First-principles data

r2SCAN meta-GGA run on GaCsHP3O10 (C2) (remark: has imaginary modes) finished: most imaginary phonon frequency = -385 cm-1, highest phonon frequency = 1379 cm-1, highest longitudinal phonon frequency at gamma = 1379 cm-1
r2SCAN meta-GGA run on OsSr3O6 (P-1) (remark: has imaginary modes) finished: most imaginary phonon frequency = -45 cm-1
r2SCAN meta-GGA run on TiCa5N4F2 (Amm2) (remark: has imaginary modes) finished: most imaginary phonon frequency = -78 cm-1, highest phonon frequency = 721 cm-1, highest longitudinal phonon frequency at gamma = 706 cm-1
r2SCAN meta-GGA run on Zn3YAs3 (P63/mmc) (remark: has imaginary modes) finished: most imaginary phonon frequency = -24 cm-1, highest phonon frequency = 282 cm-1, highest longitudinal phonon frequency at gamma = 281 cm-1
r2SCAN meta-GGA run on CuAgGeF6 (P-31c) (remark: has imaginary modes) finished: most imaginary phonon frequency = -45 cm-1
r2SCAN+U run on V2Ca3O7 (Cm) (remark: has imaginary modes) finished: most imaginary phonon frequency = -260 cm-1, highest phonon frequency = 763 cm-1
r2SCAN+U run on CrCsF4 (P-62m) (remark: has imaginary modes) finished: most imaginary phonon frequency = -22 cm-1, highest phonon frequency = 642 cm-1, highest longitudinal phonon frequency at gamma = 642 cm-1
r2SCAN+rVV10 run on Bi3AsS6 (P21/m) (remark: has imaginary modes) finished: most imaginary phonon frequency = -67 cm-1, highest phonon frequency = 366 cm-1, highest longitudinal phonon frequency at gamma = 366 cm-1
r2SCAN meta-GGA run on Ag8Ca3 (Im-3m) (remark: has imaginary modes) finished: most imaginary phonon frequency = -10 cm-1, highest phonon frequency = 185 cm-1
r2SCAN meta-GGA run on CaBiO(CO3)F (Pcca) (remark: has imaginary modes) finished: most imaginary phonon frequency = -50 cm-1, highest phonon frequency = 1541 cm-1, highest longitudinal phonon frequency at gamma = 1539 cm-1
r2SCAN meta-GGA run on Nb3InBa4O12 (Im-3m) (remark: has imaginary modes) finished: most imaginary phonon frequency = -179 cm-1
r2SCAN meta-GGA run on V2CaBa2O8 (R-3m) (remark: has imaginary modes) finished: most imaginary phonon frequency = -84 cm-1, highest phonon frequency = 1013 cm-1, highest longitudinal phonon frequency at gamma = 1013 cm-1
r2SCAN+U run on TiMnBi2O6 (Pm) (remark: has imaginary modes) finished: most imaginary phonon frequency = -83 cm-1, highest phonon frequency = 814 cm-1, highest longitudinal phonon frequency at gamma = 793 cm-1
r2SCAN meta-GGA run on CaScO(AsO4) (C2/c) (remark: has imaginary modes) finished: most imaginary phonon frequency = -14 cm-1, highest phonon frequency = 890 cm-1, highest longitudinal phonon frequency at gamma = 888 cm-1
r2SCAN+rVV10 run on AgLaTeS (R-3m) (remark: has imaginary modes) finished: most imaginary phonon frequency = -13 cm-1, highest phonon frequency = 290 cm-1, highest longitudinal phonon frequency at gamma = 282 cm-1
r2SCAN meta-GGA run on Cu2CaSiS4 (I-42m) (remark: has imaginary modes) finished: most imaginary phonon frequency = -52 cm-1, highest phonon frequency = 552 cm-1, highest longitudinal phonon frequency at gamma = 550 cm-1
r2SCAN meta-GGA run on Ag5LaF8 (I-4m2) (remark: has imaginary modes) finished: most imaginary phonon frequency = -10 cm-1, highest phonon frequency = 418 cm-1
r2SCAN+U run on double perovskite NiSr2TeO6 (C2/m) (remark: has imaginary modes) finished: most imaginary phonon frequency = -37 cm-1, highest phonon frequency = 762 cm-1
r2SCAN meta-GGA run on Mg2CuLaS4 (Cmcm) (remark: has imaginary modes) finished: most imaginary phonon frequency = -46 cm-1, highest phonon frequency = 377 cm-1
r2SCAN meta-GGA run on AgBi2S3F (P21/m) (remark: has imaginary modes) finished: most imaginary phonon frequency = -17 cm-1, highest phonon frequency = 308 cm-1, highest longitudinal phonon frequency at gamma = 308 cm-1
r2SCAN meta-GGA run on LaF3 (lanthanum trifluoride) (Pmmn) (remark: has imaginary modes) finished: most imaginary phonon frequency = -116 cm-1, highest phonon frequency = 483 cm-1, highest longitudinal phonon frequency at gamma = 477 cm-1
r2SCAN meta-GGA run on Nb2BaF11 (Ibam) (remark: has imaginary modes) finished: most imaginary phonon frequency = -58 cm-1
r2SCAN+rVV10 run on Ba(PF6)2 (P-4m2) (remark: has imaginary modes) finished: most imaginary phonon frequency = -27 cm-1, highest phonon frequency = 952 cm-1, highest longitudinal phonon frequency at gamma = 952 cm-1
r2SCAN+U run on TiKCs2F6 (Immm) (remark: has imaginary modes) finished: most imaginary phonon frequency = -24 cm-1, highest phonon frequency = 556 cm-1, highest longitudinal phonon frequency at gamma = 556 cm-1
r2SCAN+rVV10 run on In4MgS7 (P-3m1) (remark: has imaginary modes) finished: most imaginary phonon frequency = -75 cm-1, highest phonon frequency = 361 cm-1, highest longitudinal phonon frequency at gamma = 361 cm-1
r2SCAN+rVV10 run on BaSbTe2F (P4/nmm) (remark: has imaginary modes) finished: most imaginary phonon frequency = -103 cm-1
r2SCAN meta-GGA run on AgMnSe2O8 (C2/m) (remark: has imaginary modes) finished: most imaginary phonon frequency = -93 cm-1
r2SCAN+rVV10 run on GaNH3F3 (Aem2) (remark: has imaginary modes) finished: most imaginary phonon frequency = -57 cm-1, highest phonon frequency = 3481 cm-1, highest longitudinal phonon frequency at gamma = 3475 cm-1
r2SCAN+rVV10 run on SrLaCuTeSe2 (Cmcm) (remark: has imaginary modes) finished: most imaginary phonon frequency = -18 cm-1, highest phonon frequency = 202 cm-1, highest longitudinal phonon frequency at gamma = 202 cm-1
r2SCAN meta-GGA run on YAgSe2O8 (R-3) (remark: has imaginary modes) finished: most imaginary phonon frequency = -43 cm-1, highest phonon frequency = 970 cm-1, highest longitudinal phonon frequency at gamma = 970 cm-1
r2SCAN meta-GGA run on Ca3AgC4O12 (C2) (remark: has imaginary modes) finished: most imaginary phonon frequency = -114 cm-1
r2SCAN+rVV10 run on Ta4GaTe4Se4 (F-43m) (remark: has imaginary modes) finished: most imaginary phonon frequency = -217 cm-1, highest phonon frequency = 269 cm-1